First-principles data

Sr2IrNiO6 (I4/m), (100) surface, 10.9 Å film by vdW-DF2 -> density of states N(E) averaged over approximately EF ± 0.2 eV 0.391 states/eV per atom, DOS spin polarization near EF -4.66 %, max. atomic spin moment ms 1.349 μB
FeAl2B2 (No. 127), neutral B_Fe center, 40 atoms per supercell, pure elements as reference by r²SCAN (remark: doubtful: it includes the strain energy of another functional's geometry) -> defect formation enthalpy ΔHf 2.68 eV